Simulation summary

Y2MgZrO6 (P21/c) | r2SCANh | ε∞ 3.93 | lowest optical phonon frequency at Γ 91 cm⁻¹ | maximum zone-center phonon frequency with LO-TO splitting 706 cm⁻¹
CdHfTa₂O₈ (C2/c, #15) | HSE06 | ε∞ 4.29 | lowest optical phonon frequency at Γ 60 cm⁻¹ | maximum zone-center phonon frequency with LO-TO splitting 864 cm⁻¹
Sr₂YTaO₆ (P2₁/c, #14) | r2SCAN | ε∞ 4.04 | lowest optical phonon frequency at Γ 87 cm⁻¹ | maximum zone-center phonon frequency with LO-TO splitting 800 cm⁻¹
Gd₂MgZrO₆ (R3, #146) | HSE06 | ε∞ 3.89 | lowest optical phonon frequency at Γ 123 cm⁻¹ | maximum zone-center phonon frequency with LO-TO splitting 685 cm⁻¹
Ba₂HfO₄ (I4/mmm, #139) | r2SCAN | ε∞ 4.07 | lowest optical phonon frequency at Γ 86 cm⁻¹ | maximum zone-center phonon frequency with LO-TO splitting 640 cm⁻¹
Lu₂ScAlO₆ (P2₁/c, #14) | HSE06 | ε∞ 3.92 | lowest optical phonon frequency at Γ 85 cm⁻¹ | maximum zone-center phonon frequency with LO-TO splitting 733 cm⁻¹
RaHfN2 (Pna21) | r2SCAN | ε∞ 5.70 | lowest optical phonon frequency at Γ 45 cm⁻¹ | maximum zone-center phonon frequency with LO-TO splitting 838 cm⁻¹
Ba₃PaTa₅O₁₈ (P321, #150) | r2SCAN | ε∞ 3.72 | lowest optical phonon frequency at Γ 48 cm⁻¹ | maximum zone-center phonon frequency with LO-TO splitting 764 cm⁻¹